Simulation summary

r²SCAN predicts that the (100) face of PdGe2 (palladium germanide) (Fm-3m) (terminated by half a plane of Pd, with 2 Ge beneath) has a WF of 4.86 eV.